Computed values

## an isolated pair of neutral Rh and Hf atoms, lowest electronic state found, relative to the separate atoms
scalar-relativistic CCSD(T) results
remark: not checked against measurements; lacks spin-orbit coupling, which matters here
pair potential V(r) at r = 2 Å: -5.193 eV

## isolated neutral He–Ti atom pair, lowest-energy state found, with respect to the isolated atoms
scalar-relativistic r²SCAN results
remark: not checked against measurements
pair potential V(r) at r = 0.25 Å: 716.6 eV
pair potential V(r) at r = 0.3 Å: 485.7 eV
pair potential V(r) at r = 0.35 Å: 337.4 eV
pair potential V(r) at r = 0.4 Å: 239.8 eV

## an isolated pair of neutral W and Pb atoms, lowest electronic state found, relative to the separate atoms
scalar-relativistic ωB97M-V results
remark: not checked against measurements; lacks spin-orbit coupling, which matters here
pair potential V(r) at r = 1.2 Å: 146.8 eV
pair potential V(r) at r = 1.3 Å: 97.47 eV
pair potential V(r) at r = 1.4 Å: 64.87 eV
pair potential V(r) at r = 1.5 Å: 42.74 eV
pair potential V(r) at r = 1.6 Å: 27.97 eV
pair potential V(r) at r = 1.8 Å: 11.44 eV

## isolated neutral Sc–Tl atom pair, lowest-energy state found, with respect to the isolated atoms
scalar-relativistic PBE0 results
remark: not checked against measurements; lacks spin-orbit coupling, which matters here
pair potential V(r) at r = 1 Å: 181.5 eV
pair potential V(r) at r = 1.1 Å: 120.5 eV
pair potential V(r) at r = 1.2 Å: 81.44 eV
pair potential V(r) at r = 1.3 Å: 55.64 eV
pair potential V(r) at r = 1.4 Å: 38.20 eV
pair potential V(r) at r = 1.5 Å: 26.34 eV

## isolated neutral K–In atom pair, lowest-energy state found, with respect to the isolated atoms
scalar-relativistic MP2 results
remark: not checked against measurements
pair potential V(r) at r = 2.2 Å: 2.310 eV
pair potential V(r) at r = 2.4 Å: 1.091 eV
pair potential V(r) at r = 2.6 Å: 0.449 eV
pair potential V(r) at r = 2.8 Å: -0.016 eV
pair potential V(r) at r = 3 Å: -0.288 eV

## isolated neutral Br–Sr atom pair, lowest-energy state found, with respect to the isolated atoms
scalar-relativistic CCSD(T) results
remark: not checked against measurements
pair potential V(r) at r = 2.4 Å: -2.913 eV

## an isolated pair of neutral Rb and Bi atoms, lowest electronic state found, relative to the separate atoms
scalar-relativistic MP2 results
remark: not checked against measurements
pair potential V(r) at r = 0.45 Å: 5077.4 eV
pair potential V(r) at r = 0.5 Å: 3631.1 eV
pair potential V(r) at r = 0.6 Å: 1998.4 eV
pair potential V(r) at r = 0.7 Å: 1183.9 eV
pair potential V(r) at r = 0.8 Å: 723.5 eV
pair potential V(r) at r = 0.9 Å: 451.3 eV

## an isolated pair of neutral K and Cd atoms, lowest electronic state found, relative to the separate atoms
scalar-relativistic PBE0 results
remark: not checked against measurements
pair potential V(r) at r = 1.2 Å: 63.67 eV
pair potential V(r) at r = 1.3 Å: 44.18 eV
pair potential V(r) at r = 1.4 Å: 30.95 eV
pair potential V(r) at r = 1.5 Å: 21.93 eV
pair potential V(r) at r = 1.6 Å: 15.77 eV
pair potential V(r) at r = 1.8 Å: 8.553 eV

## isolated neutral Al–Bi atom pair, lowest-energy state found, with respect to the isolated atoms
scalar-relativistic CCSD(T) results
remark: not checked against measurements; lacks spin-orbit coupling, which matters here
pair potential V(r) at r = 1.6 Å: 11.67 eV
pair potential V(r) at r = 1.8 Å: 4.367 eV
pair potential V(r) at r = 2 Å: 0.920 eV
pair potential V(r) at r = 2.2 Å: -0.503 eV
pair potential V(r) at r = 2.4 Å: -1.267 eV

## an isolated pair of neutral Be and Kr atoms, lowest electronic state found, relative to the separate atoms
scalar-relativistic r²SCAN results
remark: not checked against measurements
pair potential V(r) at r = 0.1 Å: 10007.9 eV
pair potential V(r) at r = 0.125 Å: 6931.1 eV
pair potential V(r) at r = 0.15 Å: 5010.4 eV
pair potential V(r) at r = 0.2 Å: 2873.9 eV
pair potential V(r) at r = 0.25 Å: 1825.3 eV
pair potential V(r) at r = 0.3 Å: 1253.6 eV

## an isolated pair of neutral B and Ta atoms, lowest electronic state found, relative to the separate atoms
scalar-relativistic CCSD(T) results
remark: not checked against measurements
pair potential V(r) at r = 0.15 Å: 10708.5 eV
pair potential V(r) at r = 0.2 Å: 5892.2 eV
pair potential V(r) at r = 0.25 Å: 3574.8 eV
pair potential V(r) at r = 0.35 Å: 1580.6 eV
pair potential V(r) at r = 0.4 Å: 1098.8 eV
pair potential V(r) at r = 0.45 Å: 781.4 eV

## isolated neutral N–K atom pair, lowest-energy state found, with respect to the isolated atoms
scalar-relativistic CCSD(T) results
remark: not checked against measurements
pair potential V(r) at r = 1.4 Å: 4.829 eV
pair potential V(r) at r = 1.5 Å: 3.524 eV
pair potential V(r) at r = 1.6 Å: 2.599 eV
pair potential V(r) at r = 1.8 Å: 0.986 eV
pair potential V(r) at r = 2 Å: -0.221 eV
pair potential V(r) at r = 2.2 Å: -0.686 eV

## isolated neutral Cs–Bi atom pair, lowest-energy state found, with respect to the isolated atoms
scalar-relativistic PBE0 results
remark: not checked against measurements
pair potential V(r) at r = 0.4 Å: 9530.1 eV
pair potential V(r) at r = 0.45 Å: 6721.9 eV
pair potential V(r) at r = 0.5 Å: 4900.3 eV
pair potential V(r) at r = 0.6 Å: 2736.1 eV
pair potential V(r) at r = 0.7 Å: 1604.2 eV
pair potential V(r) at r = 0.8 Å: 993.0 eV

## isolated neutral P–Bi atom pair, lowest-energy state found, with respect to the isolated atoms
scalar-relativistic CCSD(T) results
remark: not checked against measurements; lacks spin-orbit coupling, which matters here
pair potential V(r) at r = 1 Å: 155.3 eV
pair potential V(r) at r = 1.1 Å: 102.2 eV
pair potential V(r) at r = 1.2 Å: 68.16 eV
pair potential V(r) at r = 1.3 Å: 45.34 eV
pair potential V(r) at r = 1.4 Å: 29.60 eV
pair potential V(r) at r = 1.5 Å: 18.58 eV

## isolated neutral As–Pb atom pair, lowest-energy state found, with respect to the isolated atoms
scalar-relativistic CCSD(T) results
remark: not checked against measurements
pair potential V(r) at r = 0.8 Å: 604.5 eV
pair potential V(r) at r = 0.9 Å: 371.0 eV
pair potential V(r) at r = 1 Å: 229.7 eV

## isolated neutral Li–Mo atom pair, lowest-energy state found, with respect to the isolated atoms
scalar-relativistic Hartree-Fock results
remark: not checked against measurements
pair potential V(r) at r = 0.35 Å: 796.4 eV
pair potential V(r) at r = 0.4 Å: 568.4 eV
pair potential V(r) at r = 0.45 Å: 412.6 eV
pair potential V(r) at r = 0.5 Å: 305.3 eV
pair potential V(r) at r = 0.6 Å: 177.0 eV
pair potential V(r) at r = 0.7 Å: 109.5 eV

## isolated neutral As–Y atom pair, lowest-energy state found, with respect to the isolated atoms
scalar-relativistic Hartree-Fock results
remark: not checked against measurements
pair potential V(r) at r = 0.7 Å: 630.5 eV
pair potential V(r) at r = 0.8 Å: 383.9 eV
pair potential V(r) at r = 0.9 Å: 247.3 eV
pair potential V(r) at r = 1 Å: 164.4 eV
pair potential V(r) at r = 1.1 Å: 110.6 eV
pair potential V(r) at r = 1.2 Å: 74.40 eV

## isolated neutral Co–Nb atom pair, lowest-energy state found, with respect to the isolated atoms
scalar-relativistic r²SCAN results
remark: not checked against measurements
pair potential V(r) at r = 0.25 Å: 11208.9 eV
pair potential V(r) at r = 0.3 Å: 7264.3 eV
pair potential V(r) at r = 0.35 Å: 4846.0 eV
pair potential V(r) at r = 0.4 Å: 3376.7 eV
pair potential V(r) at r = 0.45 Å: 2410.8 eV
pair potential V(r) at r = 0.5 Å: 1758.7 eV

## isolated neutral Li–Na atom pair, lowest-energy state found, with respect to the isolated atoms
scalar-relativistic PBE0 results
remark: not checked against measurements
pair potential V(r) at r = 2 Å: 0.216 eV
pair potential V(r) at r = 2.2 Å: -0.224 eV
pair potential V(r) at r = 2.4 Å: -0.506 eV

## isolated neutral Ne–Bi atom pair, lowest-energy state found, with respect to the isolated atoms
scalar-relativistic PBE0 results
remark: not checked against measurements; lacks spin-orbit coupling, which matters here
pair potential V(r) at r = 1.5 Å: 13.30 eV
pair potential V(r) at r = 1.6 Å: 9.162 eV
pair potential V(r) at r = 1.8 Å: 4.733 eV
pair potential V(r) at r = 2 Å: 2.824 eV
pair potential V(r) at r = 2.2 Å: 1.535 eV
pair potential V(r) at r = 2.4 Å: 0.835 eV

## isolated neutral Be–Zn atom pair, lowest-energy state found, with respect to the isolated atoms
scalar-relativistic LDA results
remark: not checked against measurements
pair potential V(r) at r = 0.8 Å: 54.25 eV
pair potential V(r) at r = 0.9 Å: 34.86 eV
pair potential V(r) at r = 1 Å: 23.46 eV
pair potential V(r) at r = 1.1 Å: 16.31 eV
pair potential V(r) at r = 1.2 Å: 11.44 eV
pair potential V(r) at r = 1.3 Å: 8.001 eV

## an isolated pair of neutral Ca and Ru atoms, lowest electronic state found, relative to the separate atoms
scalar-relativistic ωB97M-V results
remark: not checked against measurements
pair potential V(r) at r = 0.25 Å: 9226.6 eV
pair potential V(r) at r = 0.3 Å: 6144.7 eV
pair potential V(r) at r = 0.35 Å: 4182.1 eV
pair potential V(r) at r = 0.4 Å: 2904.1 eV
pair potential V(r) at r = 0.45 Å: 2086.8 eV
pair potential V(r) at r = 0.5 Å: 1538.3 eV

## isolated neutral Ne–La atom pair, lowest-energy state found, with respect to the isolated atoms
scalar-relativistic ωB97M-V results
remark: not checked against measurements
pair potential V(r) at r = 3 Å: 0.090 eV

## isolated neutral As–Cd atom pair, lowest-energy state found, with respect to the isolated atoms
scalar-relativistic LDA results
remark: not checked against measurements
pair potential V(r) at r = 0.7 Å: 749.4 eV
pair potential V(r) at r = 0.8 Å: 462.3 eV
pair potential V(r) at r = 0.9 Å: 286.2 eV
pair potential V(r) at r = 1 Å: 176.1 eV
pair potential V(r) at r = 1.1 Å: 109.2 eV
pair potential V(r) at r = 1.2 Å: 68.51 eV